Calculated properties

rocksalt NaH, (001)-oriented surface, t_film = 7.2 Å; DFT-r2SCAN; ionization potential (IP): 4.39 eV
KLiTlSb (No. 160), (112̄0)-oriented surface, t_film = 7.1 Å; DFT-HSE06; ionization potential (IP): 3.78 eV
LaMoO₄ (No. 15), (010)-oriented surface, t_film = 11.4 Å; DFT-r2SCAN; ionization potential (IP): 3.57 eV
Al₂SSe₂ (No. 44), (100)-oriented surface, t_film = 11.4 Å; SCAN; ionization potential (IP): 6.61 eV
AgNbSe₃ (No. 63), (100)-oriented surface, t_film = 3.5 Å; DFT-r2SCAN; ionization potential (IP): 6.01 eV
GaSeF (No. 58), atomically thin sheet, 2-layer; rev-vdW-DF2; ionization potential (IP): 7.76 eV
ordered In₀.₅Al₀.₅Sb (No. 160), (112̄0)-oriented surface, t_film = 6.7 Å; HSE06@PBE; ionization potential (IP): 5.05 eV
K₃InBr₄ (No. 139), (100)-oriented surface, t_film = 9.8 Å; DFT-r2SCAN; ionization potential (IP): 4.75 eV
In4AlP2Sb3 (Cm), (010) surface, 6.5 Å film; EV93; ionization potential (IP): 4.59 eV
anatase-type ZrO₂ (No. 141), (110)-oriented surface, t_film = 4.2 Å; HSE06@PBE; ionization potential (IP): 6.52 eV
fluorite CaF₂, (311)-oriented surface, t_film = 9.8 Å; DFT-HSE06; ionization potential (IP): 8.91 eV; vs expt.: CaF2 (Fm-3m): ionisation energy 11.96 eV (printed as work function, Fermi energy plus half the gap)
Ca2CdSb2 (Cmc21), (100) surface, 9.2 Å film; DFT-HSE06; ionization potential (IP): 4.31 eV
SnGe₂ (No. 74), (110)-oriented surface, H-passivated thin film, t = 11.9 Å; optB88-vdW; ionization potential (IP): 4.78 eV
ordered In₀.₂Ga₀.₈As (No. 8), (010)-oriented surface, t_film = 6.1 Å; r2SCAN+D3(BJ); ionization potential (IP): 5.24 eV
Cs₂PtF₆ (No. 164), (112̄0)-oriented surface, t_film = 12.4 Å; DFT-PBEsol; ionization potential (IP): 6.02 eV
Mo3S3SeTe2 (Cm), sheet, 2 layers; r2SCAN+D3(BJ) (remark: doubtful); ionization potential (IP): 4.09 eV
CuZnGaSe3 (Cm), (010) surface, 4.0 Å film; DFT-r2SCAN; ionization potential (IP): 5.25 eV
Ga3TeSeS, Al substituting for Ga (next to 1 Ga and 3 Se) in a sheet, 1 in 18; DFT-PBEsol (remark: doubtful); ionization potential (IP): 5.15 eV
Ac₂SiBr₂, atomically thin sheet; N12; ionization potential (IP): 4.52 eV
KBiS₂ (No. 164), (112̄0)-oriented surface, t_film = 8.1 Å; DFT-r2SCAN; ionization potential (IP): 4.68 eV
HfZrS2Se2 (Cm), sheet, 2 layers; rev-vdW-DF2 (remark: doubtful); ionization potential (IP): 6.11 eV
ordered Cd₀.₆Zn₀.₄Se₀.₄Te₀.₆ (No. 160), (112̄0)-oriented surface, t_film = 4.4 Å; HISS; ionization potential (IP): 6.32 eV
CaMgS₂ (No. 63), (001)-oriented surface, t_film = 16.4 Å; PBEsol+D3(BJ); ionization potential (IP): 5.14 eV
Mg₆S₅Se (No. 12), (010)-oriented surface, t_film = 11.1 Å; SCAN+rVV10; ionization potential (IP): 5.27 eV